## Sn₂KSbF₂ [P-6m2], external pressure of 2 GPa
PBEsol results
density of states within about 0.2 eV of the Fermi level: 0.123 states/eV per atom